* tetragonal HgAg2I4: PBEsol (remark: doubtful) relative permittivity ε_r (electronic contribution, averaged over directions) 6.045, n_∞ (orientational average) 2.459